1. tetragonal BaPr$_{2}$PdO$_{5}$ (No. 127): r²SCAN root-mean-square displacement of barium along the c axis at 298 K 0.101 Å, r.m.s. amplitude of thermal vibration of Ba transverse to the c-axis at T = 298 K 0.097 Å, root-mean-square displacement of praseodymium along the c axis at 298 K 0.072 Å, r.m.s. amplitude of thermal vibration of Pr transverse to the c-axis at T = 298 K 0.063 Å, root-mean-square displacement of palladium along the c axis at 298 K 0.054 Å, r.m.s. amplitude of thermal vibration of Pd transverse to the c-axis at T = 298 K 0.066 Å
2. orthorhombic BeGeN$_{2}$ (No. 33): r²SCAN Fröhlich coupling constant α for electrons 0.646, binding energy of the electron polaron 70 meV, polaron mass for electrons 0.41 m_0, Fröhlich coupling constant α for holes 1.30, binding energy of the hole polaron 141 meV, hole polaron effective mass 1.9 m_0
3. monoclinic Na$_{3}$Y$_{2}$ScSe$_{6}$ (No. 12), temp. 600 K: r2SCAN+rVV10 median group velocity of heat-carrying phonons along the direction of lowest thermal conductivity 1.1 km/s, median lifetime of heat-carrying phonons along the direction of lowest thermal conductivity 4.5 ps
4. BaZn(CN2)2 (Pbca): r²SCAN highest phonon frequency ω$_{max}$ 2145 cm-1, highest zone-centre LO frequency 2145 cm-1, centroid of the phonon DOS 532 cm-1, Debye characteristic temperature from the first moment of the phonon spectrum 1020 K, maximum phonon gap 709 cm-1, phonon zero-point energy E$_{ZP}$ 98.9 meV atom⁻¹
5. orthorhombic BiAlO$_{3}$ (No. 54), temp. 600 K: r²SCAN phonon thermal conductivity 2.4 W/m-K, phonon thermal conductivity of the isotopically pure crystal 2.4 W/m-K, κ$_{lat}$ (grain size 100 nm) 2.1 W/m-K, phonon thermal diffusivity 0.84 mm²/s, volumetric specific heat at constant volume 2.85 MJ/(m³ K), heat-capacity-weighted anharmonic linewidth-to-frequency ratio in percent 4.6
6. hexagonal WMoSe$_{4}$ (No. 187), temp. 600 K: r2SCAN+rVV10 100 × F$_{cubic}$/F$_{harmonic}$ at classical thermal displacements 17, Γ$_{4ph}$ as a percentage of Γ$_{total}$ for heat-carrying phonons 6, coherence contribution to lattice thermal conductivity in percent 0.00
7. cubic K$_{3}$FeF$_{6}$ (No. 225): r2SCAN+U (remark: has imaginary modes) lowest phonon frequency ω$_{min}$ (imaginary shown as negative) -97 cm-1, highest phonon frequency ω$_{max}$ 563 cm-1, highest zone-centre LO frequency 563 cm-1
8. tetragonal Ba$_{2}$ScO$_{3}$F (No. 107), conduction electrons: r2SCAN with spin–orbit coupling Seebeck coefficient α for a doping density of 1e+18/cm³ at 600 K -510 μV/K, Seebeck coefficient α for a doping density of 1e+19/cm³ at 600 K -314 μV/K, Seebeck coefficient α for a doping density of 1e+20/cm³ at 600 K -136 μV/K, Seebeck coefficient α for a doping density of 1e+21/cm³ at 600 K -50 μV/K